Simulation summary

Within PBEsol, tetragonal BaPbTiO₄ (I4mm) is found to have a ΔHf of -2.5 eV/atom.

ZrTaSi2 (P4/mmm) was studied in LDA, where its ΔHf equals -0.4 eV/atom.

orthorhombic ordered In₀.₅Ga₀.₅P₀.₅Sb₀.₅ (Pmm2) was studied in LDA, where its ΔHf equals -0.2 eV/atom.

As measured, ZrI4 (phase not stated) has a formation enthalpy of -115.1 kcal/mol (single crystal, 298.15 K). ZrI4 (P2/c) was studied in r2SCAN+D3(BJ), where its ΔHf equals -1.4 eV/atom.

orthorhombic HgCr₂O₅ (Cmcm) was studied in PBE+U, where its ΔHf equals -1.5 eV/atom.

Within PBEsol, HgBa2FeO4 (P4/mmm) is found to have a ΔHf of -1.9 eV/atom.

Experiment gives MgZn (phase not stated) a formation enthalpy of -4 kcal/mol (298 K). Within r2SCAN, hexagonal ordered Mg₀.₅Zn₀.₅ (P6₃/mmc) (remark: doubtful: it includes the strain energy of another functional's geometry) is found to have a ΔHf of -0.1 eV/atom.

zinc-blende Si₀.₅Ge₀.₅ was studied in PBE+SOC (remark: doubtful: it includes the strain energy of another functional's geometry), where its ΔHf equals 0.0 eV/atom.